DFT results

orthorhombic In1 Sn2 Te3 in Immm, No. 71; r2SCAN+rVV10; colour CIELAB (L*) 86; colour CIELAB (a*) -1; colour CIELAB (b*) 4; colour CIELAB (C*) 4
cubic In3 Zr1 in Pm-3m, No. 221; DFT-r2SCAN; colour CIELAB (L*) 81; colour CIELAB (a*) -5; colour CIELAB (b*) 4; colour CIELAB (C*) 6
cubic Bi2 La2 O7 in Fd-3m, No. 227; DFT-r2SCAN; colour CIELAB (L*) 51; colour CIELAB (a*) -12; colour CIELAB (b*) 3; colour CIELAB (C*) 12
rhombohedral Ag1 Cu2 Pd4 in R-3m, No. 166; DFT-r2SCAN; colour CIELAB (L*) 82; colour CIELAB (a*) 1; colour CIELAB (b*) 3; colour CIELAB (C*) 3
LaMg2 in P6/mmm; DFT-r2SCAN; colour CIELAB (L*) 87; colour CIELAB (a*) -2; colour CIELAB (b*) 4; colour CIELAB (C*) 5
tetragonal Ni2 Sc1 Si2 in P4/nmm, No. 129; DFT-r2SCAN; colour CIELAB (L*) 72; colour CIELAB (a*) 4; colour CIELAB (b*) -2; colour CIELAB (C*) 4
rhombohedral Ag1 Al2 Au4 Mg1 in R-3m, No. 166; DFT-r2SCAN; colour CIELAB (L*) 88; colour CIELAB (a*) -1; colour CIELAB (b*) -4; colour CIELAB (C*) 4
TiPd6Cu2 in C2/m; DFT-r2SCAN; colour CIELAB (L*) 84; colour CIELAB (a*) 2; colour CIELAB (b*) 2; colour CIELAB (C*) 3
rhombohedral Co3 Fe1 Ta2 in R-3m, No. 166; DFT-r2SCAN; colour CIELAB (L*) 81; colour CIELAB (a*) 0.00; colour CIELAB (b*) 1; colour CIELAB (C*) 1
orthorhombic Mg1 Rh2 Y2 in Immm, No. 71; DFT-r2SCAN; colour CIELAB (L*) 74; colour CIELAB (a*) 3; colour CIELAB (b*) 1; colour CIELAB (C*) 3
tetragonal Ho1 Ni4 P2 in P4_2/mnm, No. 136; DFT-r2SCAN; colour CIELAB (L*) 75; colour CIELAB (a*) 2; colour CIELAB (b*) 8; colour CIELAB (C*) 9
BiSc3Te2 in I4/mmm; r2SCAN+rVV10; colour CIELAB (L*) 62; colour CIELAB (a*) 2; colour CIELAB (b*) -3; colour CIELAB (C*) 4